Within rev-vdW-DF2//r2SCAN+rVV10, the reaction Hf(NMe2)4 → C8H23HfN4* + H* (by C-H scission; Hf(NMe2)4 = tetrakis(dimethylamido)hafnium) at a full inhibitor layer of pyridine (bound by pyridine → C5H4N* + ½ H2; 4.7 per nm²), less one molecule per cell, on pristine W(110) (simulation cell cross-section 1.48 nm²) (remark: not checked against measurements; the inhibitors move aside, over an unknown barrier) is found to have a ΔE‡ relative to the separated reactants of 0.58 eV, a reaction barrier from the adsorbed state of 1.49 eV, a change in transition-state energy due to the inhibitor (inhibited − uninhibited, most favorable site on each) of 3.62 eV and a reaction energy with the products still adsorbed, referenced to the separated reactants of 0.33 eV.
Within optB88-vdW//r2SCAN+rVV10, the reaction N-H* + WF6 → N-WF5* + HF on amorphous Si3N4 with 4.3 NH2 and 4.3 NH per nm² (1.16 nm² cell) (remark: r2SCAN+rVV10 missed its lab check on barriers; its edge-sharing tetrahedra may be unusually reactive; one patch of a glass that a learned potential made; the saddle may be that of another motion; the slab has a lower form) is found to have a ΔE‡ relative to the separated reactants of -0.49 eV.